Simulation summary

interstitial H near the interface of Si2N2O on Si(001) (4.5 Å into the amorphous Si2N2O from interface 2, bonded to 1 N at charge +1, bonded to 2 Si at charge -1) was studied in HSE06 (remark: one site in one model; one charge is only metastable; its depth differs with its charge; this method missed its lab check), where its trap energy ET − EV for the +1/-1 transition, with respect to the a-Si2N2O valence band equals 3.58 eV and its trap level (+1/-1) below EC of a-Si2N2O equals 1.43 eV.